[GGA-PBEsol] WTiO₄ [I4̄m2], (100) slab, 7.8 Å slab: surface energy = 1.01 J/m2
[revPBE] A-type Y2O3 [P-3m1], (11-20) surface, 11.0 Å film (remark: doubtful: it includes the strain energy of another functional's geometry): surface energy = 1.23 J/m2 [expt.: Y2O3 (cubic, Ia-3): mean surface energy = 1.66 J/m² (surface enthalpy)]
[GGA-PBEsol] CoCuO₄ [Cmmm], (100) slab, 12.1 Å slab: surface energy = 0.93 J/m2
[r2SCAN+rVV10] In3AlP4 [Cm], (010) surface, 8.3 Å film (remark: doubtful: it includes the strain energy of another functional's geometry): surface energy = 0.88 J/m2